When magnesium carbodiimide (MgCN$_{2}$) (#166) is calculated with HSE, the heat of formation is -0.6 eV per atom. When it is measured, the formation enthalpy is -61 kcal/mol, or -0.661 eV/atom (298 K).

We ran r²SCAN on SrZnHf$_{2}$O$_{6}$ (#146) and found that its net magnetic moment μ is 0.0 Bohr magnetons per atom.

When Mo$_{7}$O(P$_{2}$O$_{7}$)$_{6}$ (#8) is calculated with r²SCAN, the average volume per atom is 14 Å³ per atom.

When Re$_{7}$CoN$_{2}$ (#25) is calculated with r²SCAN, the largest site-resolved magnetic moment is 1.13 μB, the magnetization is 0.00 T, the abs(P(E$_{F}$)) is 0.0 % and the magnetic energy difference ΔE = E$_{other}$ − E$_{FM}$ (lowest-energy other order) is -9 meV per magnetic atom.

When Na2UF6 (Immm) is calculated with HSE, the calculated band-gap energy is 3.6 eV.

We ran r²SCAN on HfCo2Si2 (I4/mmm) and found that its heat of formation is -0.7 eV per atom.

When Hf$_{2}$CCl$_{2}$ (#164) is calculated with r²SCAN+rVV10, the mass per unit volume is 8.25 g cm⁻³, the signed distance to the hull of all other phases (positive above) is -81 meV per atom, the cohesion energy is 6.47 eV per atom and the DOS(E$_{F}$) is 0.22 per eV per atom.

When orthorhombic La2CoO4 (Cmce) is calculated with r²SCAN+U+rVV10, the net magnetic moment μ is 0.0 Bohr magnetons per atom.